Computed values

DFT-PBEsol gives a (010)-oriented surface of Ca<sub>6</sub>S<sub>5</sub> (space group #12) (17.9 Å film) a CBM depth below vacuum of 2.73 eV. DFT (LDA) predicts that a (11-20)-oriented surface of RbCrVCl<sub>6</sub> (space group #149) (12.4 Å film) has a CBM depth below vacuum of 4.85 eV. DFT-HSE06 predicts that a (110)-oriented surface of Rb<sub>2</sub>IrO<sub>2</sub>F<sub>4</sub> (space group #12) (20.7 Å film) has a CBM depth below vacuum of 3.64 eV. DFT-HSE06 gives the (11-20) surface of InSnBr3 (space group R3c) (15.9 Å film) a CBM depth below vacuum of 3.32 eV.